DFT results

| Crystal | Symmetry | Method | Result |
|---|---|---|---|
| C1 Er2 Fe2 Si2 | C2/m | r²SCAN | mean Bader basin volume (Er) 14.9 Å³; mean Bader basin volume (Fe) 13.2 Å³; mean Bader basin volume (Si) 18.7 Å³; mean Bader basin volume (C) 12.7 Å³ |
| C₁₃H₂₁Cl₂FN₂Pd | P1̄ | r2SCAN+SOC | r2SCAN gap with the coupling 3.48 eV |